{"formula": "wurtzite aluminium nitride", "case": "Ag replacing Al (Ag_Al), charge 0, spin 1, about C1 symmetry, nucleus: Al with 4 N at 1.88 to 1.90 Å, 4.6 Å from the atom with the most spin", "xc": "r²SCAN on HSE06 geometries", "²⁷Al quadrupolar coupling constant [MHz]": 3.30, "spin density integrated over the atom's Voronoi cell [electrons]": -0.001}
{"formula": "α-aluminum(III) oxide", "case": "F replacing O complexed with C replacing Al (F_O–C_Al), charge +1, spin 1/2, about C1 symmetry, nucleus: Al with 6 O at 1.76 to 2.17 Å, 3.14 Å from the atom with the most spin", "xc": "PBEsol on HSE06 geometries", "²⁷Al quadrupolar coupling constant [MHz]": 7.20, "spin density integrated over the atom's Voronoi cell [electrons]": 0.008}